Relaxed structures from a DFT study of these cases:
- the Σ11 (332)[1-10] symmetric tilt grain boundary in bcc Mo; pulled along its normal at 0 K with the lateral lattice held, 38-site bicrystal 4.5 Å across at its narrowest with boundaries 13 Å apart
- a perfect crystal of bcc Mo; pulled normal to (332) at 0 K with the lateral lattice held and no shear, in its smallest cell

They can include metastable forms, forms that only their symmetry keeps from distorting, and reference structures, such as a clean host or a free molecule. Many lattices were held, and may come from another functional. Learned potentials proposed many of the starting structures, and made any amorphous part.

A periodic cell (1 Mo atom), relaxed in r2SCAN with the lattice held, which leaves a tensile stress of 35.6 GPa along z:
1
Lattice="-2.2311 -1.427 0.7736 2.2311 -1.427 0.7736 0 2.3783 1.5472" pbc="T T T"
Mo 0 0 0

A periodic cell (1 Mo atom), relaxed in r2SCAN with the lattice held, which leaves a tensile stress of 38.8 GPa along z:
1
Lattice="-2.2311 -1.427 0.7938 2.2311 -1.427 0.7938 0 2.3783 1.5875" pbc="T T T"
Mo 0 0 0

A periodic cell (1 Mo atom), relaxed in r2SCAN with the lattice held, which leaves a tensile stress of 41.3 GPa along z:
1
Lattice="-2.2311 -1.427 0.814 2.2311 -1.427 0.814 0 2.3783 1.6279" pbc="T T T"
Mo 0 0 0

A periodic cell (1 Mo atom), relaxed in r2SCAN with the lattice held, which leaves a tensile stress of 43.2 GPa along z:
1
Lattice="-2.2311 -1.427 0.8341 2.2311 -1.427 0.8341 0 2.3783 1.6683" pbc="T T T"
Mo 0 0 0

A periodic cell (1 Mo atom), relaxed in r2SCAN with the lattice held, which leaves a tensile stress of 44.6 GPa along z:
1
Lattice="-2.2311 -1.427 0.8543 2.2311 -1.427 0.8543 0 2.3783 1.7086" pbc="T T T"
Mo 0 0 0

A periodic cell (1 Mo atom), relaxed in r2SCAN with the lattice held, which leaves a tensile stress of 45.5 GPa along z:
1
Lattice="-2.2311 -1.427 0.8745 2.2311 -1.427 0.8745 0 2.3783 1.749" pbc="T T T"
Mo 0 0 0

A periodic cell (1 Mo atom), relaxed in r2SCAN with the lattice held, which leaves a tensile stress of 45.9 GPa along z:
1
Lattice="-2.2311 -1.427 0.8947 2.2311 -1.427 0.8947 0 2.3783 1.7893" pbc="T T T"
Mo 0 0 0

A periodic cell (1 Mo atom), relaxed in r2SCAN with the lattice held, which leaves a tensile stress of 45.8 GPa along z:
1
Lattice="-2.2311 -1.427 0.9149 2.2311 -1.427 0.9149 0 2.3783 1.8297" pbc="T T T"
Mo 0 0 0

A periodic cell (1 Mo atom), relaxed in r2SCAN with the lattice held, which leaves a tensile stress of 45.3 GPa along z:
1
Lattice="-2.2311 -1.427 0.935 2.2311 -1.427 0.935 0 2.3783 1.8701" pbc="T T T"
Mo 0 0 0

A periodic cell (1 Mo atom), relaxed in r2SCAN with the lattice held, which leaves a tensile stress of 44.8 GPa along z:
1
Lattice="-2.2311 -1.427 0.9552 2.2311 -1.427 0.9552 0 2.3783 1.9104" pbc="T T T"
Mo 0 0 0

A periodic cell (1 Mo atom), relaxed in r2SCAN with the lattice held, which leaves a tensile stress of 45.9 GPa along z:
1
Lattice="-2.2311 -1.427 0.9098 2.2311 -1.427 0.9098 0 2.3783 1.8196" pbc="T T T"
Mo 0 0 0

A periodic cell (1 Mo atom), relaxed in PBEsol with the lattice held, which leaves a tensile stress of 0.0 GPa along z:
1
Lattice="-2.2146 -1.4164 0.6677 2.2146 -1.4164 0.6677 0 2.3607 1.3354" pbc="T T T"
Mo 0 0 0

A periodic cell (1 Mo atom), relaxed in PBEsol with the lattice held, which leaves a tensile stress of 11.6 GPa along z:
1
Lattice="-2.2146 -1.4164 0.6877 2.2146 -1.4164 0.6877 0 2.3607 1.3755" pbc="T T T"
Mo 0 0 0

A periodic cell (1 Mo atom), relaxed in PBEsol with the lattice held, which leaves a tensile stress of 20.5 GPa along z:
1
Lattice="-2.2146 -1.4164 0.7078 2.2146 -1.4164 0.7078 0 2.3607 1.4156" pbc="T T T"
Mo 0 0 0

A periodic cell (1 Mo atom), relaxed in PBEsol with the lattice held, which leaves a tensile stress of 27.1 GPa along z:
1
Lattice="-2.2146 -1.4164 0.7278 2.2146 -1.4164 0.7278 0 2.3607 1.4556" pbc="T T T"
Mo 0 0 0

A periodic cell (1 Mo atom), relaxed in PBEsol with the lattice held, which leaves a tensile stress of 32.5 GPa along z:
1
Lattice="-2.2146 -1.4164 0.7478 2.2146 -1.4164 0.7478 0 2.3607 1.4957" pbc="T T T"
Mo 0 0 0

A periodic cell (1 Mo atom), relaxed in PBEsol with the lattice held, which leaves a tensile stress of 36.7 GPa along z:
1
Lattice="-2.2146 -1.4164 0.7679 2.2146 -1.4164 0.7679 0 2.3607 1.5357" pbc="T T T"
Mo 0 0 0

A periodic cell (1 Mo atom), relaxed in PBEsol with the lattice held, which leaves a tensile stress of 39.9 GPa along z:
1
Lattice="-2.2146 -1.4164 0.7879 2.2146 -1.4164 0.7879 0 2.3607 1.5758" pbc="T T T"
Mo 0 0 0

A periodic cell (1 Mo atom), relaxed in PBEsol with the lattice held, which leaves a tensile stress of 42.4 GPa along z:
1
Lattice="-2.2146 -1.4164 0.8079 2.2146 -1.4164 0.8079 0 2.3607 1.6159" pbc="T T T"
Mo 0 0 0

A periodic cell (1 Mo atom), relaxed in PBEsol with the lattice held, which leaves a tensile stress of 44.3 GPa along z:
1
Lattice="-2.2146 -1.4164 0.828 2.2146 -1.4164 0.828 0 2.3607 1.6559" pbc="T T T"
Mo 0 0 0

A periodic cell (1 Mo atom), relaxed in PBEsol with the lattice held, which leaves a tensile stress of 45.7 GPa along z:
1
Lattice="-2.2146 -1.4164 0.848 2.2146 -1.4164 0.848 0 2.3607 1.696" pbc="T T T"
Mo 0 0 0

A periodic cell (1 Mo atom), relaxed in PBEsol with the lattice held, which leaves a tensile stress of 46.5 GPa along z:
1
Lattice="-2.2146 -1.4164 0.868 2.2146 -1.4164 0.868 0 2.3607 1.7361" pbc="T T T"
Mo 0 0 0

A periodic cell (1 Mo atom), relaxed in PBEsol with the lattice held, which leaves a tensile stress of 46.4 GPa along z:
1
Lattice="-2.2146 -1.4164 0.9081 2.2146 -1.4164 0.9081 0 2.3607 1.8162" pbc="T T T"
Mo 0 0 0

A periodic cell (1 Mo atom), relaxed in PBEsol with the lattice held, which leaves a tensile stress of 45.9 GPa along z:
1
Lattice="-2.2146 -1.4164 0.9281 2.2146 -1.4164 0.9281 0 2.3607 1.8563" pbc="T T T"
Mo 0 0 0

A periodic cell (1 Mo atom), relaxed in PBEsol with the lattice held, which leaves a tensile stress of 45.5 GPa along z:
1
Lattice="-2.2146 -1.4164 0.9482 2.2146 -1.4164 0.9482 0 2.3607 1.8963" pbc="T T T"
Mo 0 0 0

A periodic cell (1 Mo atom), relaxed in PBEsol with the lattice held, which leaves a tensile stress of 46.6 GPa along z:
1
Lattice="-2.2146 -1.4164 0.8981 2.2146 -1.4164 0.8981 0 2.3607 1.7962" pbc="T T T"
Mo 0 0 0

A periodic cell (1 Mo atom), relaxed in PBEsol with the lattice held, which leaves a tensile stress of 46.7 GPa along z:
1
Lattice="-2.2146 -1.4164 0.8931 2.2146 -1.4164 0.8931 0 2.3607 1.7861" pbc="T T T"
Mo 0 0 0

A periodic cell (1 Mo atom), relaxed in RPBE with the lattice held, which leaves a tensile stress of 0.1 GPa along z:
1
Lattice="-2.2466 -1.437 0.6774 2.2466 -1.437 0.6774 0 2.3949 1.3548" pbc="T T T"
Mo 0 0 0

A periodic cell (1 Mo atom), relaxed in RPBE with the lattice held, which leaves a tensile stress of 10.3 GPa along z:
1
Lattice="-2.2466 -1.437 0.6977 2.2466 -1.437 0.6977 0 2.3949 1.3954" pbc="T T T"
Mo 0 0 0

A periodic cell (1 Mo atom), relaxed in RPBE with the lattice held, which leaves a tensile stress of 18.2 GPa along z:
1
Lattice="-2.2466 -1.437 0.718 2.2466 -1.437 0.718 0 2.3949 1.4361" pbc="T T T"
Mo 0 0 0

A periodic cell (1 Mo atom), relaxed in RPBE with the lattice held, which leaves a tensile stress of 24.2 GPa along z:
1
Lattice="-2.2466 -1.437 0.7384 2.2466 -1.437 0.7384 0 2.3949 1.4767" pbc="T T T"
Mo 0 0 0

A periodic cell (1 Mo atom), relaxed in RPBE with the lattice held, which leaves a tensile stress of 28.9 GPa along z:
1
Lattice="-2.2466 -1.437 0.7587 2.2466 -1.437 0.7587 0 2.3949 1.5174" pbc="T T T"
Mo 0 0 0

A periodic cell (1 Mo atom), relaxed in RPBE with the lattice held, which leaves a tensile stress of 32.5 GPa along z:
1
Lattice="-2.2466 -1.437 0.779 2.2466 -1.437 0.779 0 2.3949 1.558" pbc="T T T"
Mo 0 0 0

A periodic cell (1 Mo atom), relaxed in RPBE with the lattice held, which leaves a tensile stress of 35.2 GPa along z:
1
Lattice="-2.2466 -1.437 0.7993 2.2466 -1.437 0.7993 0 2.3949 1.5986" pbc="T T T"
Mo 0 0 0

A periodic cell (1 Mo atom), relaxed in RPBE with the lattice held, which leaves a tensile stress of 37.4 GPa along z:
1
Lattice="-2.2466 -1.437 0.8196 2.2466 -1.437 0.8196 0 2.3949 1.6393" pbc="T T T"
Mo 0 0 0

A periodic cell (1 Mo atom), relaxed in RPBE with the lattice held, which leaves a tensile stress of 38.9 GPa along z:
1
Lattice="-2.2466 -1.437 0.84 2.2466 -1.437 0.84 0 2.3949 1.6799" pbc="T T T"
Mo 0 0 0

A periodic cell (1 Mo atom), relaxed in RPBE with the lattice held, which leaves a tensile stress of 40.1 GPa along z:
1
Lattice="-2.2466 -1.437 0.8603 2.2466 -1.437 0.8603 0 2.3949 1.7206" pbc="T T T"
Mo 0 0 0

A periodic cell (1 Mo atom), relaxed in RPBE with the lattice held, which leaves a tensile stress of 40.8 GPa along z:
1
Lattice="-2.2466 -1.437 0.8806 2.2466 -1.437 0.8806 0 2.3949 1.7612" pbc="T T T"
Mo 0 0 0

A periodic cell (1 Mo atom), relaxed in RPBE with the lattice held, which leaves a tensile stress of 41.0 GPa along z:
1
Lattice="-2.2466 -1.437 0.9009 2.2466 -1.437 0.9009 0 2.3949 1.8019" pbc="T T T"
Mo 0 0 0

A periodic cell (1 Mo atom), relaxed in RPBE with the lattice held, which leaves a tensile stress of 40.7 GPa along z:
1
Lattice="-2.2466 -1.437 0.9213 2.2466 -1.437 0.9213 0 2.3949 1.8425" pbc="T T T"
Mo 0 0 0

A periodic cell (1 Mo atom), relaxed in RPBE with the lattice held, which leaves a tensile stress of 40.2 GPa along z:
1
Lattice="-2.2466 -1.437 0.9416 2.2466 -1.437 0.9416 0 2.3949 1.8831" pbc="T T T"
Mo 0 0 0

A periodic cell (1 Mo atom), relaxed in RPBE with the lattice held, which leaves a tensile stress of 39.8 GPa along z:
1
Lattice="-2.2466 -1.437 0.9619 2.2466 -1.437 0.9619 0 2.3949 1.9238" pbc="T T T"
Mo 0 0 0

A periodic cell (1 Mo atom), relaxed in RPBE with the lattice held, which leaves a tensile stress of 40.8 GPa along z:
1
Lattice="-2.2466 -1.437 0.9111 2.2466 -1.437 0.9111 0 2.3949 1.8222" pbc="T T T"
Mo 0 0 0

A periodic cell (1 Mo atom), relaxed in RPBE with the lattice held, which leaves a tensile stress of 40.9 GPa along z:
1
Lattice="-2.2466 -1.437 0.906 2.2466 -1.437 0.906 0 2.3949 1.812" pbc="T T T"
Mo 0 0 0
